First-principles data

Q: What does optB88-vdW give for orthorhombic W3HfS4O4 [#65] (biaxially strained by -1.5% in the (001) plane)?
A: The D(E) averaged from about 0.4 eV below to about 0.4 eV above E_F is 0.429 states/eV per atom.

Q: What does GFN1-xTB (tight binding) give for orthorhombic MoW2TaSe8 [#25] (biaxially strained by +2% in the (010) plane)?
A: The D(E) averaged from about 0.4 eV below to about 0.4 eV above E_F is 0.287 states/eV per atom, the E(ε) − E(0) is 8.422 meV atom⁻¹ and the average of the two in-plane principal stresses (tension taken as positive) is 3.450 GPa.

Q: What does DFT (LDA) give for hexagonal In2Ca [#194]?
A: The D(E) averaged from about 0.4 eV below to about 0.4 eV above E_F is 0.167 states/eV per atom.

Q: What does LDA+U give for monoclinic Nb3HfO8 [#12] (in the HfV3O8 lattice)?
A: The D(E) averaged from about 0.4 eV below to about 0.4 eV above E_F is 0.520 states/eV per atom.

Q: What does GFN1-xTB (tight binding) give for monoclinic Mo3TiS4Se4 [#6] (remark: doubtful: it relaxed to a cell whose proportions differ from the given one's by over 8%)?
A: The D(E) averaged from about 0.4 eV below to about 0.4 eV above E_F is 0.404 states/eV per atom.

Task: estimate the DFT (LDA) result for hexagonal Cu9LaMg2 [#194].
Answer: D(E) averaged from about 0.4 eV below to about 0.4 eV above E_F 0.419 states/eV per atom

Task: estimate the DFT (PBE) result for Sr2Hf2Pb2Bi [Cc] (+3% shear strain between [001] and [010]).
Answer: D(E) averaged from about 0.4 eV below to about 0.4 eV above E_F 0.730 states/eV per atom, E(ε) − E(0) 1.037 meV atom⁻¹ and shear stress 0.364 GPa

Task: estimate the DFT (PBE) result for monoclinic ordered Ta0.5Nb0.5O2 [#14] (+1.5% strain applied along the [100] axis).
Answer: D(E) averaged from about 0.4 eV below to about 0.4 eV above E_F 0.428 states/eV per atom

Q: What does DFT (PBEsol) give for trigonal Ni3PtFe8 [#164] (+1.5% strain applied along the [0001] axis)?
A: The D(E) averaged from about 0.4 eV below to about 0.4 eV above E_F is 1.110 states/eV per atom, the spin polarization near the Fermi level is -45.31 %, the maximum local spin moment is 2.629 μB, the E(ε) − E(0) is 2.122 meV atom⁻¹ and the stress along the uniaxial loading direction (positive for tension) is 4.446 GPa.

Q: What does DFT (PBE) give for tetragonal Cd6S3Se2Te [#123] (at 4 GPa) (remark: doubtful)?
A: The D(E) averaged from about 0.4 eV below to about 0.4 eV above E_F is 0.144 states/eV per atom.

Q: What does DFT (PBE) give for Fe8Co7Ni [P4/mmm] (-1% biaxial strain in the (001) plane)?
A: The D(E) averaged from about 0.4 eV below to about 0.4 eV above E_F is 0.816 states/eV per atom, the spin polarization near the Fermi level is -60.56 %, the maximum local spin moment is 2.806 μB and the average of the two in-plane principal stresses (tension taken as positive) is -1.972 GPa.

Task: estimate the PBE+D3(BJ) result for orthorhombic SnMo3S8 [#25] (biaxially strained by +2.4% in the (010) plane) (remark: doubtful: the average over energy may be far from the value at the Fermi level itself, and can even change the other way).
Answer: D(E) averaged from about 0.4 eV below to about 0.4 eV above E_F 0.224 states/eV per atom

Q: What does RPBE give for hexagonal Mn5Si3 [#193]?
A: The D(E) averaged from about 0.4 eV below to about 0.4 eV above E_F is 1.149 states/eV per atom.

Task: estimate the DFT (PBEsol) result for hexagonal Ti3Ta2Si [#194] (in the Ta2V3Si lattice).
Answer: D(E) averaged from about 0.4 eV below to about 0.4 eV above E_F 1.089 states/eV per atom

Q: What does DFT (PBE) give for monoclinic Ni8CoFe2Mn [#12] (+2% strain applied along the [100] axis)?
A: The D(E) averaged from about 0.4 eV below to about 0.4 eV above E_F is 0.876 states/eV per atom, the spin polarization near the Fermi level is -39.62 %, the maximum local spin moment is 3.220 μB, the E(ε) − E(0) is 3.463 meV atom⁻¹ and the stress along the uniaxial loading direction (positive for tension) is 4.902 GPa.

Q: What does rSCAN give for HfV3Si8 [Amm2] (+1.5% uniaxial strain along [001], other dimensions held)?
A: The D(E) averaged from about 0.4 eV below to about 0.4 eV above E_F is 0.472 states/eV per atom.

Task: estimate the WC result for tetragonal Sn4Au3InCu4 [#99].
Answer: D(E) averaged from about 0.4 eV below to about 0.4 eV above E_F 0.326 states/eV per atom

Task: estimate the DFT (LDA) result for TaMo3S8 [P-6m2] (+3% biaxial strain in the (0001) plane, other dimensions held).
Answer: D(E) averaged from about 0.4 eV below to about 0.4 eV above E_F 0.182 states/eV per atom

Q: What does DFT (r2SCAN) give for monoclinic Nb7ZrN8 [#12] (biaxially strained by -1% in the (010) plane)?
A: The D(E) averaged from about 0.4 eV below to about 0.4 eV above E_F is 0.353 states/eV per atom.

Q: What does DFT (PBE) give for monoclinic NbTaVC3 [#12] (C2/m-type order, 67% pairs of dissimilar atoms)?
A: The D(E) averaged from about 0.4 eV below to about 0.4 eV above E_F is 0.400 states/eV per atom.

Q: What does DFT (PBEsol) give for spinel FeCr2S4 [Fd-3m] (-1.5% biaxial strain in the (001) plane) (remark: not the ground state; doubtful)?
A: The D(E) averaged from about 0.4 eV below to about 0.4 eV above E_F is 0.741 states/eV per atom and the spin polarization near the Fermi level is -44.22 %.

Task: estimate the SCAN result for orthorhombic MoW2NbSi8 [#65] (biaxially strained by +3% in the (100) plane) (remark: doubtful: the average over energy may be far from the value at the Fermi level itself, and can even change the other way).
Answer: D(E) averaged from about 0.4 eV below to about 0.4 eV above E_F 0.238 states/eV per atom

Q: What does DFT (PBEsol) give for CsK2 [P63/mmc] (-3% biaxial strain in the (0001) plane)?
A: The D(E) averaged from about 0.4 eV below to about 0.4 eV above E_F is 0.682 states/eV per atom and the average of the two in-plane principal stresses (tension taken as positive) is -0.490 GPa.

Q: What does DFT (r2SCAN) give for orthorhombic WCoP [#62] (+1% strain applied along the [010] axis)?
A: The D(E) averaged from about 0.4 eV below to about 0.4 eV above E_F is 0.545 states/eV per atom, the E(ε) − E(0) is 0.911 meV atom⁻¹ and the stress along the uniaxial loading direction (positive for tension) is 2.538 GPa.